DFT results

Co–Kr pair (neutral atoms, isolated), unrestricted formalism, lowest electronic state obtained
functional: scalar-relativistic r2SCAN
total spin squared ⟨S²⟩ at an interatomic distance of 2 Å: 3.76
total spin squared ⟨S²⟩ at an interatomic distance of 2.2 Å: 3.76
total spin squared ⟨S²⟩ at an interatomic distance of 2.4 Å: 3.76
total spin squared ⟨S²⟩ at an interatomic distance of 2.6 Å: 3.76
total spin squared ⟨S²⟩ at an interatomic distance of 2.8 Å: 3.76

O–Cd pair (neutral atoms, isolated), unrestricted formalism, lowest electronic state obtained
functional: scalar-relativistic r2SCAN
total spin squared ⟨S²⟩ at an interatomic distance of 0.5 Å: 0.00
total spin squared ⟨S²⟩ at an interatomic distance of 0.6 Å: 0.00
total spin squared ⟨S²⟩ at an interatomic distance of 0.7 Å: 0.00
total spin squared ⟨S²⟩ at an interatomic distance of 0.8 Å: 0.00
total spin squared ⟨S²⟩ at an interatomic distance of 0.9 Å: 0.00
total spin squared ⟨S²⟩ at an interatomic distance of 1 Å: 0.00

an isolated pair of neutral K and Pd atoms, lowest electronic state found, spin-unrestricted
functional: scalar-relativistic r2SCAN
total spin squared ⟨S²⟩ at an interatomic distance of 0.25 Å: 0.77
total spin squared ⟨S²⟩ at an interatomic distance of 0.3 Å: 0.76
total spin squared ⟨S²⟩ at an interatomic distance of 0.35 Å: 3.76
total spin squared ⟨S²⟩ at an interatomic distance of 0.4 Å: 0.75
total spin squared ⟨S²⟩ at an interatomic distance of 0.45 Å: 0.75
total spin squared ⟨S²⟩ at an interatomic distance of 0.5 Å: 0.76

B–Cu pair (neutral atoms, isolated), unrestricted formalism, lowest electronic state obtained
functional: scalar-relativistic r2SCAN
total spin squared ⟨S²⟩ at an interatomic distance of 0.8 Å: 2.01
total spin squared ⟨S²⟩ at an interatomic distance of 0.9 Å: 2.01
total spin squared ⟨S²⟩ at an interatomic distance of 1 Å: 2.01
total spin squared ⟨S²⟩ at an interatomic distance of 1.1 Å: 2.01
total spin squared ⟨S²⟩ at an interatomic distance of 1.2 Å: 2.02
total spin squared ⟨S²⟩ at an interatomic distance of 1.3 Å: 2.02

an isolated pair of neutral Ni and Br atoms, lowest electronic state found, spin-unrestricted
functional: scalar-relativistic r2SCAN
total spin squared ⟨S²⟩ at an interatomic distance of 1.2 Å: 0.75
total spin squared ⟨S²⟩ at an interatomic distance of 1.3 Å: 0.75
total spin squared ⟨S²⟩ at an interatomic distance of 1.4 Å: 0.76
total spin squared ⟨S²⟩ at an interatomic distance of 1.5 Å: 0.76
total spin squared ⟨S²⟩ at an interatomic distance of 1.6 Å: 0.76
total spin squared ⟨S²⟩ at an interatomic distance of 1.8 Å: 0.77

an isolated pair of neutral P and I atoms, lowest electronic state found, spin-unrestricted
functional: scalar-relativistic r2SCAN
total spin squared ⟨S²⟩ at an interatomic distance of 2 Å: 2.01
total spin squared ⟨S²⟩ at an interatomic distance of 2.2 Å: 2.01

F–K pair (neutral atoms, isolated), unrestricted formalism, lowest electronic state obtained
functional: scalar-relativistic r2SCAN
total spin squared ⟨S²⟩ at an interatomic distance of 0.4 Å: 1.00
total spin squared ⟨S²⟩ at an interatomic distance of 0.45 Å: 2.00
total spin squared ⟨S²⟩ at an interatomic distance of 0.5 Å: 2.00
total spin squared ⟨S²⟩ at an interatomic distance of 0.6 Å: 0.20
total spin squared ⟨S²⟩ at an interatomic distance of 0.7 Å: 0.07
total spin squared ⟨S²⟩ at an interatomic distance of 0.8 Å: 0.00

Br–Bi pair (neutral atoms, isolated), unrestricted formalism, lowest electronic state obtained
functional: scalar-relativistic r2SCAN
total spin squared ⟨S²⟩ at an interatomic distance of 2.4 Å: 2.01

Tc–Tl pair (neutral atoms, isolated), unrestricted formalism, lowest electronic state obtained
functional: scalar-relativistic r2SCAN
total spin squared ⟨S²⟩ at an interatomic distance of 0.9 Å: 0.00
total spin squared ⟨S²⟩ at an interatomic distance of 1 Å: 0.00
total spin squared ⟨S²⟩ at an interatomic distance of 1.1 Å: 2.01
total spin squared ⟨S²⟩ at an interatomic distance of 1.2 Å: 0.00
total spin squared ⟨S²⟩ at an interatomic distance of 1.3 Å: 0.00
total spin squared ⟨S²⟩ at an interatomic distance of 1.4 Å: 0.00

an isolated pair of neutral B and Hf atoms, lowest electronic state found, spin-unrestricted
functional: scalar-relativistic r2SCAN
total spin squared ⟨S²⟩ at an interatomic distance of 0.15 Å: 3.75
total spin squared ⟨S²⟩ at an interatomic distance of 0.2 Å: 3.75
total spin squared ⟨S²⟩ at an interatomic distance of 0.25 Å: 3.75
total spin squared ⟨S²⟩ at an interatomic distance of 0.3 Å: 0.75
total spin squared ⟨S²⟩ at an interatomic distance of 0.35 Å: 0.75
total spin squared ⟨S²⟩ at an interatomic distance of 0.4 Å: 0.75

an isolated pair of neutral Ni and Tc atoms, lowest electronic state found, spin-unrestricted
functional: scalar-relativistic r2SCAN
total spin squared ⟨S²⟩ at an interatomic distance of 0.3 Å: 3.75
total spin squared ⟨S²⟩ at an interatomic distance of 0.35 Å: 3.75
total spin squared ⟨S²⟩ at an interatomic distance of 0.4 Å: 3.75
total spin squared ⟨S²⟩ at an interatomic distance of 0.45 Å: 3.76
total spin squared ⟨S²⟩ at an interatomic distance of 0.5 Å: 3.76
total spin squared ⟨S²⟩ at an interatomic distance of 0.6 Å: 3.77

an isolated pair of neutral Ni and Ge atoms, lowest electronic state found, spin-unrestricted
functional: scalar-relativistic r2SCAN
total spin squared ⟨S²⟩ at an interatomic distance of 2 Å: 0.31

an isolated pair of neutral Sn and Ir atoms, lowest electronic state found, spin-unrestricted
functional: scalar-relativistic r2SCAN
total spin squared ⟨S²⟩ at an interatomic distance of 1.5 Å: 0.76
total spin squared ⟨S²⟩ at an interatomic distance of 1.6 Å: 0.76
total spin squared ⟨S²⟩ at an interatomic distance of 1.8 Å: 0.76
total spin squared ⟨S²⟩ at an interatomic distance of 2 Å: 0.77
total spin squared ⟨S²⟩ at an interatomic distance of 2.2 Å: 0.80

Pd–La pair (neutral atoms, isolated), unrestricted formalism, lowest electronic state obtained
functional: scalar-relativistic r2SCAN
total spin squared ⟨S²⟩ at an interatomic distance of 1.4 Å: 0.77
total spin squared ⟨S²⟩ at an interatomic distance of 1.5 Å: 0.77
total spin squared ⟨S²⟩ at an interatomic distance of 1.6 Å: 0.77
total spin squared ⟨S²⟩ at an interatomic distance of 1.8 Å: 0.76
total spin squared ⟨S²⟩ at an interatomic distance of 2 Å: 0.76
total spin squared ⟨S²⟩ at an interatomic distance of 2.2 Å: 0.76

Cd–Xe pair (neutral atoms, isolated), unrestricted formalism, lowest electronic state obtained
functional: scalar-relativistic r2SCAN
total spin squared ⟨S²⟩ at an interatomic distance of 3.75 Å: 0.00

Te–Lu pair (neutral atoms, isolated), unrestricted formalism, lowest electronic state obtained
functional: scalar-relativistic r2SCAN
total spin squared ⟨S²⟩ at an interatomic distance of 0.4 Å: 0.75
total spin squared ⟨S²⟩ at an interatomic distance of 0.45 Å: 0.75
total spin squared ⟨S²⟩ at an interatomic distance of 0.5 Å: 0.76
total spin squared ⟨S²⟩ at an interatomic distance of 0.6 Å: 0.76
total spin squared ⟨S²⟩ at an interatomic distance of 0.7 Å: 0.76
total spin squared ⟨S²⟩ at an interatomic distance of 0.8 Å: 0.75

Kr–Ag pair (neutral atoms, isolated), unrestricted formalism, lowest electronic state obtained
functional: scalar-relativistic r2SCAN
total spin squared ⟨S²⟩ at an interatomic distance of 2.2 Å: 0.75
total spin squared ⟨S²⟩ at an interatomic distance of 2.4 Å: 0.75
total spin squared ⟨S²⟩ at an interatomic distance of 2.6 Å: 0.75
total spin squared ⟨S²⟩ at an interatomic distance of 2.8 Å: 0.75
total spin squared ⟨S²⟩ at an interatomic distance of 3 Å: 0.75

Fe–Sn pair (neutral atoms, isolated), unrestricted formalism, lowest electronic state obtained
functional: scalar-relativistic r2SCAN
total spin squared ⟨S²⟩ at an interatomic distance of 2.2 Å: 3.18

an isolated pair of neutral Tc and Cs atoms, lowest electronic state found, spin-unrestricted
functional: scalar-relativistic r2SCAN
total spin squared ⟨S²⟩ at an interatomic distance of 2.4 Å: 6.03
total spin squared ⟨S²⟩ at an interatomic distance of 2.6 Å: 6.05

Be–Pb pair (neutral atoms, isolated), unrestricted formalism, lowest electronic state obtained
functional: scalar-relativistic r2SCAN
total spin squared ⟨S²⟩ at an interatomic distance of 0.45 Å: 0.00
total spin squared ⟨S²⟩ at an interatomic distance of 0.5 Å: 0.00
total spin squared ⟨S²⟩ at an interatomic distance of 0.6 Å: 2.01
total spin squared ⟨S²⟩ at an interatomic distance of 0.7 Å: 2.01
total spin squared ⟨S²⟩ at an interatomic distance of 0.8 Å: 2.01
total spin squared ⟨S²⟩ at an interatomic distance of 0.9 Å: 2.01

V–Cd pair (neutral atoms, isolated), unrestricted formalism, lowest electronic state obtained
functional: scalar-relativistic r2SCAN
total spin squared ⟨S²⟩ at an interatomic distance of 1.2 Å: 3.77
total spin squared ⟨S²⟩ at an interatomic distance of 1.3 Å: 8.76
total spin squared ⟨S²⟩ at an interatomic distance of 1.4 Å: 8.76
total spin squared ⟨S²⟩ at an interatomic distance of 1.5 Å: 8.76
total spin squared ⟨S²⟩ at an interatomic distance of 1.6 Å: 8.76
total spin squared ⟨S²⟩ at an interatomic distance of 1.8 Å: 8.76

an isolated pair of neutral S and Y atoms, lowest electronic state found, spin-unrestricted
functional: scalar-relativistic r2SCAN
total spin squared ⟨S²⟩ at an interatomic distance of 1.8 Å: 0.75
total spin squared ⟨S²⟩ at an interatomic distance of 2 Å: 0.75

He–In pair (neutral atoms, isolated), unrestricted formalism, lowest electronic state obtained
functional: scalar-relativistic r2SCAN
total spin squared ⟨S²⟩ at an interatomic distance of 0.7 Å: 0.76
total spin squared ⟨S²⟩ at an interatomic distance of 0.8 Å: 0.76
total spin squared ⟨S²⟩ at an interatomic distance of 0.9 Å: 0.76
total spin squared ⟨S²⟩ at an interatomic distance of 1 Å: 0.76
total spin squared ⟨S²⟩ at an interatomic distance of 1.1 Å: 0.76
total spin squared ⟨S²⟩ at an interatomic distance of 1.2 Å: 0.76

Mn–Ag pair (neutral atoms, isolated), unrestricted formalism, lowest electronic state obtained
functional: scalar-relativistic r2SCAN
total spin squared ⟨S²⟩ at an interatomic distance of 0.25 Å: 2.05
total spin squared ⟨S²⟩ at an interatomic distance of 0.3 Å: 2.00
total spin squared ⟨S²⟩ at an interatomic distance of 0.35 Å: 2.01
total spin squared ⟨S²⟩ at an interatomic distance of 0.4 Å: 2.01
total spin squared ⟨S²⟩ at an interatomic distance of 0.45 Å: 2.01
total spin squared ⟨S²⟩ at an interatomic distance of 0.5 Å: 2.01